Computed values

We ran r2SCAN with HSE06 band edges on largely disordered Hf3Ag on top of a-ZrO2, with 7 interfacial O atoms per nm² (remark: a learned potential made the glass; doubtful) and found that its hole barrier is 4.344 eV. We ran r2SCAN+rVV10 with HSE06 band edges on a V3Sn(100) contact on CsPbCl3(100) (remark: this method failed a lab check: a barrier's change between two metals on one substrate) and found that its hole barrier is 0.37 eV.